Calculated properties

Compound & Space group & Case & Method & Result \\
\hline
(130) Lu2Ni9Al surface & Cmmm & - & r²SCAN & surface energy 2.18 J/m² \\
Li2Si2O5·10H2O & C2 & - & r2SCAN+rVV10 & density 1.89 g/cm³; energy above competing phases 23 meV/atom; cohesive energy 4.08 eV/atom \\
CaGa & Cmcm & no spin & r²SCAN & volume 25.7 Å³ per atom \\
LiHf2O3(BO3) & P21/c & - & r²SCAN & net magnetic moment 0.00 μB per atom \\